[r2SCAN+U] NaMnBrF2 in P21/m, no. 11: average electron effective mass = 0.43 m_0
[r2SCAN+U+rVV10] TlNiCrCl6 in P312, no. 149: average electron effective mass = 11.00 m_0
[r2SCAN+rVV10] ZrGeTe4 in Cmc21, no. 36: average electron effective mass = 0.41 m_0
[DFT (r2SCAN)] Ag2HgCl2F2 in C2/m: average electron effective mass = 0.37 m_0
[DFT (r2SCAN)] RbV3O8 in P21/m: average electron effective mass = 3.30 m_0
[DFT (r2SCAN)] RbPbGaF6 in P312, no. 149: average electron effective mass = 1.20 m_0
[r2SCAN+rVV10] Rb2TlPuCl6 in P21/c, no. 14: average electron effective mass = 31.00 m_0
[DFT (r2SCAN)] AuSiP in R3m, no. 160: average electron effective mass = 0.16 m_0
[DFT (r2SCAN)] Li3Y2ScSe6 in C2/m, no. 12: average electron effective mass = 0.55 m_0
[r2SCAN+rVV10] ZnMnGa4Se8 in C2, no. 5: average electron effective mass = 0.22 m_0
[DFT (r2SCAN)] CuAmF6 in Fm-3m, no. 225: average electron effective mass = 2.30 m_0
[DFT (r2SCAN)] ZnCm2TiO6 in P21/c: average electron effective mass = 4.80 m_0